NbCoP₂ (space group P6̄m2, hexagonal) was studied in GGA-PBEsol, where its magnetic moment equals 0.00 μB/atom.

Within r²SCAN, Zr2TcAu (space group P4/mmm) is found to have a formation enthalpy of -0.55 eV per atom.